DFT results

- amorphous ternary oxide containing indium and zinc in a mole ratio of 1 to 3, Zn atom (bonded to 5 O; 2.87 Å from the defect) at interstitial H (charge +1; as a hydroxyl; nearest metals Zn at 2.2 Å, Zn at 2.3 Å, In at 2.7 Å, In at 2.8 Å and Zn at 2.9 Å): LAK on r2SCAN geometries (remark: such values missed their lab check; a learned potential made the glass) QCC C_Q for Zn-67 18.6 MHz
- a-InGaZnO4 at a low density of 5.53 g/cm³, Zn atom (bonded to 3 O and 1 H; to 3 O without the defect; 1.72 Å from the defect) at interstitial H (charge -1; as H on metal; nearest metals Zn at 1.7 Å, Zn at 1.7 Å, Ga at 3.3 Å, Zn at 3.5 Å and In at 3.7 Å): LAK on r2SCAN geometries (remark: such values missed their lab check; a learned potential made the glass; usually not the lowest form at this charge) QCC C_Q for Zn-67 -15.2 MHz